Calculated properties

We ran Boltzmann equation in the hybrid HSE06 on BaGeTeO6 (No. 149) (temperature: 300) and found that its average lattice thermal conductivity at 300 K from the Boltzmann transport equation (HSE06) is 8.03 W/m·K, its smallest principal value of the HSE06 BTE lattice thermal conductivity tensor at 300 K is 4.26 W/m·K, its ratio of largest to smallest principal lattice thermal conductivity at 300 K from the phonon Boltzmann equation at the HSE06 level is 2.33, its HSE06-BTE average phonon linewidth normalized by frequency at 300 K is 1.10 % and its wave-like tunneling fraction of κL at 300 K from the Boltzmann transport equation with HSE06 is 2.21 %.